First-principles data

Calculations on the reaction dmbd* + O* → CH3C(CH)C(CH2)CH3* + OH* on Ru(10-11) (dmbd: 2,3-dimethylbutadiene) with harmonic transition-state theory on optB88-vdW//rev-vdW-DF2 (remark: the same calculation in rev-vdW-DF2 missed its lab check on barriers) yield a base-10 logarithm of the per-site forward rate constant in s⁻¹ at 200 °C and unit coverages of 1.6, a base-10 logarithm of the per-site forward rate constant in s⁻¹ at 300 °C and unit coverages of 3.7, a base-10 logarithm of the per-site forward rate constant in s⁻¹ at 400 °C and unit coverages of 5.2 and a log10 kb (s⁻¹ per site, unit coverages) at 300 °C of 5.2.